First-principles data

Experiment gives YCo (amorphous) a saturation moment per atom of 0.3 μB (film, 4.2 K). Within r²SCAN, CrB-type YCo in Cmcm is found to have a largest atomic magnetic moment of 1.48 μB, a saturation magnetisation μ_0M_s of 0.00 T, an absolute DOS spin polarization at E$_{F}$ of 0.00 % and a lowest energy among non-FM spin configurations, referenced to FM of -65 meV per magnetic atom.

Within r²SCAN, MnRu$_{3}$As$_{8}$ (manganese ruthenium arsenide) in P2/m is found to have a largest atomic magnetic moment of 3.01 μB, a saturation magnetisation μ_0M_s of 0.00 T, an absolute DOS spin polarization at E$_{F}$ of 0.00 % and a lowest energy among non-FM spin configurations, referenced to FM of -32 meV per magnetic atom.